Computed values

Task: estimate the r2SCAN result for La$_2$Pt$_4$Ga$_5$ in Fmmm.
Answer: occupation n_4s per Ga atom 1.1, occupied Ga 4s band center relative to the Fermi level -7.06 eV, occupation n_4p per Ga atom 2.1 and occupied Ga 4p band center relative to the Fermi level -3.60 eV

Q: What does r2SCAN give for Ta$_3$V$_8$Mo in P3m1?
A: The stiffness matrix element C$_{11}$ is 326 GPa, the stiffness matrix element C$_{12}$ is 156 GPa, the stiffness matrix element C$_{13}$ is 168 GPa, the stiffness matrix element C$_{33}$ is 300 GPa, the stiffness matrix element C$_{44}$ is 67.9 GPa and the stiffness matrix element C$_{14}$ is -1.1 GPa.

Task: estimate the r²SCAN shifted to the HSE06 gap result for Ca3Mg2Cu2P4 in P-3m1.
Answer: refractive index perpendicular to the c axis at 589 nm 3.68 and c-axis refractive index at 589 nm 3.30

Q: What does r2SCAN give for BaCaMg in Imma (remark: metallic, and in good metals electrons carry most of the heat)?
A: The electronic part of the thermal conductivity at 300 K derived from the electrical resistivity via the W–F law is 9.6 W/(m K), the B/G is 1.97, the longitudinal acoustic velocity is 3.24 km/s, the shear wave velocity is 1.78 km/s, the average sound velocity is 1.99 km/s, the Debye temperature θ$_D$ is 169 K and the minimum lattice thermal conductivity κ$_{min}$ is 0.31 W/(m K).